Computed values

formula, space group, case, experimental value, functional, remark, result
orthorhombic K2PdS2, No. 71, "(100) surface, 10.8 Å thick film", -, DFT (PBEsol), -, surface energy 0.9 J/m²
triclinic In7GaP3As5, No. 1, "Ga_As (q = 0) defect (site 4 of 5), vs. pure elements, 32 atoms/cell", -, DFT (PBEsol), -, formation energy 1.8 eV
triclinic Cd4Hg4TeS7, No. 1, -, -, PET-OMat-S (machine-learned potential), -, formation energy -0.4 eV per atom
In5Ga2P4As3, Cm, "O substituting for P (site 3 of 4), 1 in 12", -, PBE0, doubtful, net spin moment of the cell 0.000 μB; largest spin moment on one atom 0.000 μB
tetragonal Li2Cu2TiS4, No. 121, "(001) surface, 5.6 Å thick film", -, r2SCAN meta-GGA, -, surface energy 0.4 J/m²
rock salt indium nitride, No. 225, "Cd_In defect, 1 out of 16", -, r2SCAN-L, doubtful: it includes the strain energy of another functional's geometry, substitution energy 1.4 eV
orthorhombic Pb5S2Se3, No. 71, "(010) surface, 12.1 Å thick film", -, HSE06 hybrid DFT, -, surface energy 0.1 J/m²
rhombohedral Ag2PbMnCl6, No. 148, "(11-20) surface, 13.3 Å thick film", -, BEEF-vdW, -, net magnetic moment 0.5 μB per atom
monoclinic SrCa4Ag2, No. 11, "(100) surface, 7.7 Å thick film", -, PET-OMat-S (machine-learned potential), -, surface energy 0.5 J/m²
rutile titanium dioxide, No. 136, "(110) surface, 9.8 Å thick film", "TiO2 (rutile, P42/mnm): mean surface energy 2.2 J/m² (surface enthalpy)", MACE-MPA-0 (machine-learned potential), -, surface energy 0.6 J/m²
monoclinic In7AlP4As4, No. 6, "V_In (q = 0) defect (site 5 of 7), cell size N_atoms = 32", -, HSE06 hybrid DFT, -, computed widest gap near the Fermi level 0.823 eV
monoclinic LaAl3O6, No. 15, "(001) surface, 8.2 Å thick film", -, r2SCAN+D3(BJ)-ATM, -, ionization potential 6.1 eV
α′-Ag3In, Pm-3m, "Lu substituting for Ag, 1 in 24", -, DFT (PBEsol), doubtful, density of states within about 0.4 eV of the Fermi level 0.326 states/eV per atom
triclinic SnGe5SeTe5, No. 1, "Cu_Sn defect, 1 out of 4", -, HSE06 hybrid DFT, -, computed widest gap near the Fermi level 0.637 eV; computed gap between filled and empty levels 0.000 eV
orthorhombic ZrPd2Si2, No. 36, "(010) surface, 5.6 Å thick film", -, GAM, -, density of states within about 0.2 eV of the Fermi level 0.500 states/eV per atom
SnGe5Si2, I-4, "In substituting for Sn, 20% In", -, r2SCAN meta-GGA, -, lattice constant a 5.723 Å; lattice constant c 11.40 Å; mean distance from the doped site to its 4 nearest neighbours 2.591 Å; change in volume per atom -0.029 %
CsRbPtC2, P3m1, -, -, HSE12, -, computed band gap 2.2 eV
tetragonal Ti2IrRhCo2Al2, No. 115, -, -, HSE06 hybrid DFT, -, density of states within about 0.4 eV of the Fermi level 0.225 states/eV per atom; spin polarisation near the Fermi level 99.17 %; largest spin moment on one atom 1.601 μB
NbFeP, Pnma, -, -, r2SCAN meta-GGA, -, density of states within about 0.4 eV of the Fermi level 0.422 states/eV per atom
trigonal Pt2AgTe3, No. 164, "(0001) surface, 10.3 Å thick film", -, MS-PBEl, -, work function 4.6 eV
trigonal LiCaGaF6, No. 149, "(11-20) surface, 7.6 Å thick film", -, DFT (PBEsol), -, surface energy 0.7 J/m²
monoclinic Bi3As5Se12, No. 6, -, -, r2SCANh, doubtful: it includes the strain energy of another functional's geometry, energy of mixing from Bi2Se3 and As2Se3 in the Pnma structure 24.38 meV/atom
monoclinic Sc3Ir2Ga4, No. 12, "(001) surface, 13.9 Å thick film", -, PET-MAD-S 1.6 (machine-learned potential), -, surface energy 1.5 J/m²
tetragonal In2SbTe, No. 123, -, -, DFT (PBEsol), -, volume 28 Å³ per atom
LaCoC, P21/c, "(001) surface, 11.1 Å film", -, r2SCAN meta-GGA, -, work function 2.7 eV
monoclinic AgGaP2S6, No. 5, "sheet, 2L", -, HSE06+D3, -, mean distance to the nearest neighbour 2.137 Å; height between the outermost atoms 9.921 Å; mean spacing of the layers 6.635 Å
Cs4RbCuSb2, R-3m, -, -, r2SCAN meta-GGA, -, hole mass (harmonic mean over directions) 1.038 m_e; energy of mixing from Cs5CuSb2 and Rb5CuSb2 in the R-3m structure 17.81 meV/atom
rhombohedral potassium hexafluorophosphate, No. 148, -, KPF6 (phase not stated): density 2.591 g/cm³, r2SCAN meta-GGA, -, lattice constant a 7.148 Å; lattice constant c 7.026 Å; density 2.949 g/cm³; mean distance to the nearest neighbour 1.772 Å; shortest distance between two atoms 1.618 Å
monoclinic BiTe2, No. 12, "P_Te defect (site 3 of 4), 1 out of 24", -, r2SCAN+D3(BJ), doubtful, substitution energy 1.1 eV
Cs4Pb3GeSb4, Cm, -, -, HSE06 hybrid DFT, -, computed band gap 0.5 eV
Hf3Ti2Ge3, P63/mcm, "Si substituting for Ge, 1 in 12", -, DFT (PBEsol), -, substitution energy -0.2 eV
orthorhombic In4GaP4As, No. 44, "(100) surface, 4.1 Å thick film", -, HSEsol, -, computed smallest direct gap 1.965 eV